Simulation summary

DFT-r2SCAN run on Ca3PBr3 (Pm-3m) finished: magnetic moment = 0.0 μB per atom
r²SCAN (on a learned potential's structures, which DFT didn't relax again where its forces were small, with any size correction from that potential's own relaxations) run on Na₂SrO₂ (P3̄m1), ion: Na, by: vacancy, directions: 1 finished: migration barrier for Na by vacancies = 0.23 eV
RPBE run on CaSm₂SnC(100) slab (P4/mmm) finished: adsorption energy of N by RPBE = -1.33 eV
DFT-r2SCAN run on GaN: GaN with 1 O added, and 1 Ga and 1 N removed, in charge state −1, structure 303b6c finished: energy from the start = -1.21 eV
VASP (PBEsol with hybrid band edges) run on CuI with 20% CuBr, doped with 10^16.5 cm⁻³ Li, grown at 350 °C with anion share 0.4 finished: log10 of the holes per cm³ = 18.20, log10 of the compensating charge per cm³ = 18.69
DFT-r2SCAN run on LiPtAlSi (F4̄3m) finished: density = 7.94 g/cm³, energy above competing phases = 146 meV/atom, cohesive energy = 4.49 eV/atom, states at Fermi level = 0.11 per eV per atom
DFT-PBE run on HO–Si(NH)–O–Si–CH3 dimers at +1.5% strain finished: ionisation energy = 3.86 eV
DFT-r2SCAN run on Ti₄MoSn₃ (P3̄1m) finished: volume = 19 Å³ per atom